rhombohedral Pd2CsTe3 in R-3m | HSE06 | calculated minimum vertical gap between the valence and conduction bands 0.68 eV | calculated Eg (with SOC) 0.51 eV
2H-CrS2 | HSE06 | calculated minimum vertical gap between the valence and conduction bands 1.13 eV
rhombohedral Zr2Lu2CsN5 in R-3m | r2SCAN | calculated minimum vertical gap between the valence and conduction bands 1.69 eV
Ti2TaO5N in I41md | HSE06 | calculated minimum vertical gap between the valence and conduction bands 2.84 eV | calculated Eg (with SOC) 2.84 eV | density ρ 5.75 g/cc | energy above the convex hull of competing phases 44 meV atom⁻¹
orthorhombic ReScMgN4 in Imma | HSE06 | calculated minimum vertical gap between the valence and conduction bands 2.70 eV | calculated Eg (with SOC) 2.62 eV
monoclinic TaPrO4 in P21/c | HSE06 (remark: 4f levels left out) | calculated minimum vertical gap between the valence and conduction bands 5.29 eV
alpha-SrHPO4 | HSE06 | calculated minimum vertical gap between the valence and conduction bands 7.17 eV | density ρ 3.49 g/cc | energy above the convex hull of competing phases 12 meV atom⁻¹ [measured: SrHPO4 (phase not stated): density 3.544 g/cm³ (288 K)]
monoclinic NbGaO4 in C2/m | HSE06 | calculated minimum vertical gap between the valence and conduction bands 5.41 eV | calculated Eg (with SOC) 5.12 eV
trigonal Li2La8Si6O26 in P3 | HSE06 | calculated minimum vertical gap between the valence and conduction bands 4.63 eV | calculated Eg (with SOC) 4.62 eV
Ti4Ta2O13 in C2/m | HSE06 | calculated minimum vertical gap between the valence and conduction bands 4.17 eV
LaBiHfO6 in P312 | HSE06 | calculated minimum vertical gap between the valence and conduction bands 3.60 eV
orthorhombic Sn3SiSe4 in Pmc21 | HSE06 | calculated minimum vertical gap between the valence and conduction bands 1.29 eV | calculated Eg (with SOC) 0.93 eV